- CaMgGe [P63/mmc]: PBEsol electronic DOS in a window of about ±0.2 eV centered on the Fermi energy 0.144 states/eV per atom, Hill-averaged shear modulus G_H 34.80 GPa, Young's modulus (Voigt–Reuss–Hill average) 82.88 GPa, elastic modulus C11 111.6 GPa, elastic modulus C12 38.10 GPa, elastic modulus C13 25.45 GPa
- MgBe2Sb2 [No. 164]: PBEsol electronic DOS in a window of about ±0.2 eV centered on the Fermi energy 0.090 states/eV per atom
- SnPbGe3Si3 [Pm]: r²SCAN+SOC electronic DOS in a window of about ±0.2 eV centered on the Fermi energy 0.036 states/eV per atom
- BSb (boron antimonide) [No. 166]: LDA (VWN) electronic DOS in a window of about ±0.2 eV centered on the Fermi energy 0.066 states/eV per atom
- LaYHgZn [F-43m]: mBEEF electronic DOS in a window of about ±0.2 eV centered on the Fermi energy 1.029 states/eV per atom, mean magnitude of the group velocity on the Fermi surface 2.757 10⁵ m/s
- ordered CdS0.25Se0.25Te0.5 [No. 160], at 3 GPa: r²SCAN electronic DOS in a window of about ±0.2 eV centered on the Fermi energy 0.180 states/eV per atom
- MnRu4Ga3 [No. 166], on the lattice of MnCo4Ga3: r²SCAN electronic DOS in a window of about ±0.2 eV centered on the Fermi energy 0.568 states/eV per atom, spin polarisation in the vicinity of the Fermi level 28.45 %, maximum local spin moment 2.650 μ_B
- SrAg5 [No. 216], on the lattice of LaAg5: SCAN electronic DOS in a window of about ±0.2 eV centered on the Fermi energy 0.464 states/eV per atom
- rutile iridium oxide, -2% uniaxial strain along [100]: HSE06 electronic DOS in a window of about ±0.2 eV centered on the Fermi energy 0.374 states/eV per atom, energy difference ΔE with respect to the unstrained lattice 1.608 meV per atom, σ (uniaxial, tension positive) -2.419 GPa
- MgCuZnCdSe4 [I-4], at 4 GPa: optB86b-vdW electronic DOS in a window of about ±0.2 eV centered on the Fermi energy 0.606 states/eV per atom
- V3MoSi2 [No. 65]: mBEEF electronic DOS in a window of about ±0.2 eV centered on the Fermi energy 0.799 states/eV per atom
- TiRu7 [No. 187]: LDA electronic DOS in a window of about ±0.2 eV centered on the Fermi energy 0.998 states/eV per atom